Calculated properties

Task: estimate the hybrid DFT (HSE06) result for CaCu2Sn2 in C2/m (at the lattice parameters of SrCu2Sn2).
Answer: N(E) within ~0.2 eV of E_F 0.302 states/eV per atom

Task: estimate the LDA (VWN) result for Fr2TlGaCl6 in Fm-3m.
Answer: theoretical band gap 2.3 eV

Q: What does DFT (PBEsol) give for Al3P2As in C222 (at 4.5 GPa) (remark: without LO-TO splitting)?
A: The ω_max(Γ) is 459 cm-1.

Q: What does DFT (LDA) give for ZrCo2As2 in I4/mmm?
A: The total magnetic moment per atom is 0.2 μ_B/atom.

Q: What does hybrid DFT (HSE06) give for Ba2Rh in P63mc?
A: The K_0 is 11 GPa.

Task: estimate the DFT (r2SCAN) result for SrPbHf2O6 in Imm2 (-1% uniaxial strain along [001]).
Answer: lowest zone-center optical phonon frequency (negative if imaginary) 32.25 cm-1, average high-frequency dielectric constant 4.904 and long-wavelength refractive index n_∞ averaged over polarisation directions 2.215

Task: estimate the AM05 result for Sr3InO in Pm-3m.
Answer: N(E) within ~0.2 eV of E_F 0.955 states/eV per atom, modulus of rigidity (Hill average) 16.35 GPa, Hill-averaged Young's modulus 43.24 GPa, elastic constant C11 47.32 GPa, elastic constant C12 37.18 GPa and elastic constant C44 33.87 GPa

Q: What does MACE-MPA-0 (machine-learned potential) give for Sn2Zn2SSe3 in R3m (remark: without LO-TO splitting)?
A: The ω_max(Γ) is 239 cm-1.

Task: estimate the HSEsol result for ordered Ba0.5Sr0.5Cd2N2 in C2/m.
Answer: m_e* 0.10 m₀

Q: What does DFT (PBEsol) give for Cd2OTe in I-42d (+3% biaxial strain in the (001) plane)?
A: The volume is 23 Å^3/atom.

Q: What does r2SCAN+rVV10 give for PtB in Cmcm?
A: The theoretical band gap is 0.0 eV.

Task: estimate the HISS+SOC result for BaPdSi3 in I4mm.
Answer: volume 20 Å^3/atom